DFT results

We ran DFT-r2SCAN on Zr2ZnN (Cmcm) and found that its relative increase in electrical resistivity with temperature at room temperature is 0.39 % per K, its 77 K resistivity is 11 micro-ohm cm, its ρ_wire (8 nm, 300 K, best of three axes) is 55 micro-ohm cm, its electronic mean free path λ at room temperature weighted by contribution to the current is 3.1 nm, its transport relaxation time τtr (Drude model, 300 K) is 6.5 fs and its electronic part of the thermal conductivity at room temperature derived from the electrical resistivity via the W–F law is 9.8 W/(m·K).